First-principles data

We ran HSE06 on r2SCAN geometries on an O atom (bonded to 1 In and 3 Zn; 2.88 Å from the defect) at an O vacancy holding one H (charge -1; as H on metal; the missing O was bonded to 1 Ga and 2 Zn; nearest metals Zn at 1.9 Å, Ga at 2.0 Å, Zn at 2.1 Å, Ga at 2.6 Å and Zn at 2.9 Å) in amorphous InGaZnO4 (remark: such values missed their lab check; a learned potential made the glass; metals trap two of the electrons, and in HSE06 such forms are almost never as stable as charge +1; includes a lasting rearrangement of the glass) and found that its ¹⁷O quadrupolar coupling constant C_Q is -2.36 MHz.